Computed values

Task: estimate the transition-state theory with Eckart tunneling on ωB97M-V//ωB97X-D3(BJ) result for the metathesis reaction WBr5 + SiH2Cl2 → WHBr4 + SiHBrCl2 in the gas phase (remark: not checked against measurements; strong spin-orbit coupling is left out).
Answer: log₁₀ reaction probability per collision (100 °C, high-pressure limit) -13.8, log₁₀ reaction probability per collision (200 °C, high-pressure limit) -12.3, log₁₀ reaction probability per collision (300 °C, high-pressure limit) -11.2 and log₁₀ reaction probability per collision (400 °C, high-pressure limit) -10.5

Q: What does r²SCAN give for an O atom (bonded to 2 In and 2 Zn; 2.61 Å from the defect) at an O vacancy holding two H (charge 0; as two H on metals; the missing O was bonded to 3 In and 1 Zn; nearest metals In at 2.0 Å, In at 2.1 Å, Zn at 2.5 Å, In at 2.6 Å and Zn at 3.2 Å) in a-In–Ga–Zn–O with cation ratio In:Ga:Zn = 2:1:3 (remark: not checked against measurements; a learned potential made the glass; with the core hole its sign may differ)?
A: The O 1s binding energy shift in the initial-state approximation, relative to the O mean in the pristine film is 0.04 eV and the O 1s binding energy shift in the initial-state approximation, relative to the same atom without the defect is 0.28 eV.

Task: estimate the r²SCAN on HSE06 geometries result for Si on C's site next to vanadium (V, which isn't a vacancy) on Si's site in 4H-SiC (P63mc) (4H polytype, charge -1, spin 1, on the quasi-cubic site of C and the quasi-cubic site of Si, about C3v symmetry, nucleus: V with 4 C at 2.00 to 2.42 Å and 4 Si at 2.28 to 2.65 Å, part of the defect and with the most spin) (remark: transition-metal guests' couplings missed their lab check; the orbital term is left out, and may be large).
Answer: Fermi contact contribution to the ⁵¹V hyperfine coupling -8.05 MHz and dipolar ⁵¹V hyperfine coupling T (A∥ = a_iso + 2T) 34.3 MHz

Q: What does rev-vdW-DF2 give for CHC(a) → CH(a) + C(a), Ti5Si3(0001), Si/Ti termination (remark: the program warned about an electronic state)?
A: The C–C distance at the transition state (breaking bond) is 2.20 Å, the magnitude of the imaginary vibrational wavenumber at the saddle point, slab kept rigid is 209 1/cm, the transition-state net Bader charge of the adsorbate is -2.90 e and the ΔZPE‡ (forward) is -0.10 eV.

Q: What does LAK on r²SCAN geometries give for In-doped GaN (P63mc, 6.25% of Ga sites substituted, 2.7×10²¹ cm⁻³) (neutral dopants on a regular lattice, r2SCAN cell of the dopant-free crystal, SOC off) (remark: the same calculation in HSE06 missed its lab check)?
A: The calculated change in the gap between the host-like VBM and CBM on doping is -0.143 eV.

Q: What does r²SCAN ΔSCF on r²SCAN+rVV10 geometries give for an O atom (in O3Ru; bonded to Ru, and to Si of the surface; O-Ru 2.10 Å, O-surface Si 1.58 Å) of reacted RuO4 (split into O3Ru (on Co and Si) and O (on Co and Si)) on uncovered (111) face of CoSi2 with a terminal silicon–cobalt–silicon trilayer (surface concentration Γ = 0.91 nm⁻²) (remark: not checked against measurements; other products may be lower)?
A: The O 1s BE shift (after adding the work function of the surface without adsorbates, reference: O attached to Ru in RuO4 vapor) is -5.14 eV, the O 1s BE shift, initial-state part (adsorbate-free surface WF added, reference: O bonded to Ru in gas-phase RuO4) is -2.87 eV and the O 1s BE shift due to final-state effects, referenced to O bound to Ru in RuO4 vapor (WF of the adsorbate-free surface added to the BE) is -2.27 eV.

Task: estimate the B3LYP-D4/C-PCM result for the first intermediate in the aqueous cleavage of the Si-N bond of Si(NH2)F2-NHSiH3 (a cluster model of silicon nitride) by HO2⁻ (keeping its O-O bond) (3 further explicit waters, etchant at 1 mol/L, associative path; at this point: adduct).
Answer: distance between the central Si and the leaving N 1.736 Å, Si–O distance to the incoming group 1.730 Å and angle subtended at the central atom by the added group and the leaving group 118 °

Q: What does HSE06 on r²SCAN geometries give for a Ga atom (bonded to 4 O at 1.80 to 1.94 Å) in amorphous Ga-Zn oxide (Ga:Zn = 5:1) (defect-free, quenched sample 7) (remark: such values missed their lab check; a learned potential made the glass)?
A: The ⁷¹Ga QCC (C_Q) is 25.7 MHz.

Q: What does HISS give for Hf-site In near the a-HfO2/a-InGaZn4O7 interface (d = 6.0 Å from interface 2 into a-HfO2, local coordination 6 × O) (remark: one site in one model; involves a charge at which the stack's own anions bond to each other; the same calculation in HSE06 missed its lab check)?
A: The E_t − E_v (+1/-1), a-InGaZn4O7 is 2.16 eV.

Task: estimate the DD-RSH-CAM result for Sb at the In position (SbIn) in Al3InP4 (No. 215) (ordered phase of the alloy).
Answer: 300 K emission peak width (FWHM) for capture of a VBM hole by the +1 charge state 0.29 eV

Task: estimate the r²SCAN+rVV10 result for a single Mn adatom on Ag(111) under 1.5% of biaxial tension.
Answer: shortest distance to an Ag atom at the transition state of the lowest-barrier hop 2.59 Å, Δz from the clean surface's topmost atom, at the saddle point of the hop with the lowest activation energy 1.99 Å, Bader charge at the saddle point of the lowest-barrier hop 0.55 e and adatom local spin magnetic moment, magnitude, by Hirshfeld analysis at the saddle of the minimum-barrier hop 5.00 μB

Task: estimate the GGA-PBEsol result for a 3-atom Rh cluster on α-cristobalite SiO2(101) with 4.9 NH2 per nm² (unreacted with the surface) (remark: the same calculation in r2SCAN+rVV10 missed its lab check; may include a change of the surface itself; rests on an intact structure that is metastable against reacting with the surface; the surface is metastable, as it has a lower form).
Answer: energy of the heaped or upright form relative to the flat-lying form -0.48 eV